When a sheet of HfZrTe2Se2 (+1.6% biaxial strain in its plane) is calculated with DFT (PBE), the mean normal membrane stress (tension positive) is 0.836 N/m.
When GeSiO4 in Imm2, No. 44 (under 7.5 GPa) is calculated with r2SCAN meta-GGA, the electron effective mass m* is 0.58 m0.
We ran DFT (PBE) on MgCuO2 in Ama2, No. 40 and found that its electronic density of states near the Fermi level (within about 0.4 eV) is 0.585 states/eV per atom, its degree of spin polarisation around E_F is -51.85 % and its highest spin magnetic moment among all atomic sites is 0.564 μB.
We ran PBE+D3 on BaO6BrCl in Cc, No. 9 (ε_biax = +2.4% in the (010) plane, all other strains zero) (remark: doubtful) and found that its m_h* (harmonic average over directions) is 5.359 m0.
We ran DFT (PBE) on RuCo2PdSi8 in P4/mmm, No. 123 (under 8 GPa) and found that its ΔV/V is -4.593 %.
We ran DFT-LDA on MoW2NbC4 in Pmm2 (at 5 GPa) and found that its calculated band gap E_g is 0.00 eV.
When W4S7Se in P3m1, No. 156 (under 0.5 GPa) is calculated with HSE06@PBE, the calculated band gap E_g is 1.17 eV.
When an atomically thin sheet of W2Mo2S7Se (biaxial strain ε_∥ = +2%) is calculated with GFN1-xTB (tight binding), the m_h* (harmonic average over directions) is 1.041 m0, the E_strained − E_unstrained is 8.867 meV/atom and the mean normal membrane stress (tension positive) is 2.241 N/m.
When SiC in Cm, No. 8 is calculated with DFT (PBEsol), the electronic density of states near the Fermi level (within about 0.2 eV) is 0.114 states/eV per atom.
We ran PET-MAD-S 1.6 (machine-learned potential) on YIn4N5 in I4/m, No. 87 and found that its cell volume per atom is 13.0 Å^3/atom.
We ran HSE06@PBE on an atomically thin sheet of WSeTe (uniaxially strained by +1.5% along a shortest lattice vector) (remark: doubtful) and found that its valence band maximum below the vacuum level is 5.41 eV.
We ran PBE+D3 on wurtzite AlP (keeping the GaP lattice) and found that its electron effective mass m* is 0.33 m0.
We ran DFT (PBEsol) on Cs2PbGeI6 in Fm-3m, No. 225 (+1% biaxial strain parallel to (001)) and found that its ρ is 4.839 g cm⁻³, its mean distance to the closest neighbouring atom is 3.221 Å, its shortest I–neighbor distance in the first coordination shell is 2.911 Å, its largest I–ligand distance in the first coordination shell is 3.154 Å and its (001) out-of-plane strain is -0.244 %.
When pyrite-type RuS2 in Pa-3, No. 205 is calculated with DFT (PBEsol), the enthalpy of formation is -0.72 eV/atom. When it is measured, the formation enthalpy is -49.2 kcal/mol (298 K).
When Au3Cu5Sb8 in P-3m1 is calculated with r2SCAN meta-GGA, the cell length a is 4.279 Å, the c-axis length is 21.08 Å, the ρ is 9.352 g cm⁻³, the mean distance to the closest neighbouring atom is 2.682 Å, the shortest Au–neighbor distance in the first coordination shell is 2.679 Å and the largest Au–ligand distance in the first coordination shell is 2.878 Å.
When BaAlSi in P-6m2, No. 187 is calculated with DFT (PBEsol), the K_0 is 52 GPa.
When Al2TaNbO8 in Cm is calculated with MACE-MPA-0 (machine-learned potential) (remark: without LO-TO splitting), the ω_max(Γ) is 888 cm^-1.
We ran DFT (PBEsol) on TaSbO5 in I4mm, No. 107 (under 4 GPa) and found that its cell volume per atom is 18.0 Å^3/atom.
We ran DFT (PBE) on Sr3HfF10 in Pmmm, No. 47 and found that its ρ is 5.376 g cm⁻³, its mean distance to the closest neighbouring atom is 2.329 Å, its cell length a is 3.823 Å, its length of lattice vector b is 6.698 Å, its c-axis length is 7.616 Å and its mean first-shell distance ⟨R⟩ for the Sr site is 2.699 Å.
When KFeF3 in P4/mmm, No. 123 (+1.5% shear deformation between [001] and [110]) is calculated with DFT (PBEsol), the electronic density of states near the Fermi level (within about 0.4 eV) is 0.666 states/eV per atom, the highest spin magnetic moment among all atomic sites is 3.516 μB, the E_strained − E_unstrained is -0.112 meV/atom and the τ_shear is 0.331 GPa. Experimentally, unstrained KFeF3 (perovskite, Pm-3m) has an ordered moment of 4.4 μB (for Fe, neutron diffraction).
When LiTiPt2 in Fm-3m, No. 225 is calculated with SCAN, the electronic density of states near the Fermi level (within about 0.2 eV) is 0.559 states/eV per atom and the Fermi velocity averaged over the Fermi surface is 5.713 10⁵ m/s.
When TiTaAgCu2 in I4mm is calculated with LAK, the electronic density of states near the Fermi level (within about 0.2 eV) is 0.986 states/eV per atom.
When Si2CGe in R3m (+1.5% uniaxial strain along [11-20]) is calculated with PET-OMat-S (machine-learned potential), the E_strained − E_unstrained is 1.223 meV/atom and the uniaxial stress σ (positive in tension) is 1.687 GPa.
We ran SevenNet-l3i5 (machine-learned potential) on Sr2GaNbO6 in P4/mmm, No. 123 and found that its lowest Γ-point phonon frequency excluding acoustic modes (imaginary reported as negative) is -89.12 cm^-1.
We ran PBE+U on SbFe3F12 in Im-3m and found that its cell length a is 8.073 Å.
We ran DFT (PBEsol) on orthorhombic ZnSiN2 in Pna21, No. 33 (under 5 GPa) and found that its cell volume per atom is 10.0 Å^3/atom.
When La2HgGeO6 in P4/mmm, No. 123 is calculated with r2SCAN meta-GGA, the electronic density of states near the Fermi level (within about 0.2 eV) is 0.422 states/eV per atom.
When FeNiTe2 in P-3m1, No. 164 (ε_biax = -4.5% in the (10-10) plane, all other strains zero) is calculated with DFT (PBEsol), the electronic density of states near the Fermi level (within about 0.2 eV) is 0.796 states/eV per atom, the Fermi velocity averaged over the Fermi surface is 3.488 10⁵ m/s, the E_strained − E_unstrained is 72.49 meV/atom and the average of the two in-plane principal stresses (tension taken as positive) is -16.74 GPa.
We ran PBE+D3(BJ) on TaSnS2Se2 in P3m1, No. 156 (ε_biax = -2.4% in the (0001) plane, all other strains zero) (remark: doubtful) and found that its E_strained − E_unstrained is 14.07 meV/atom.
We ran rigid-ion Morse (force field) on Sr3ZrSn2O9 in Cmmm, No. 65 and found that its K_0 is 163 GPa.
When In2GaNAs2 in Imm2, No. 44 is calculated with DFT (PBE), the ρ is 5.720 g cm⁻³, the mean distance to the closest neighbouring atom is 2.289 Å, the cell length a is 3.921 Å, the length of lattice vector b is 12.23 Å, the c-axis length is 5.609 Å and the average nearest-neighbor distance at the 4-coordinate N site is 2.191 Å.
When Ir3Co7 in P3m1, No. 156 (+1% biaxial strain parallel to (0001)) is calculated with PET-OMat-S (machine-learned potential), the cell volume per atom is 12.4 Å^3/atom.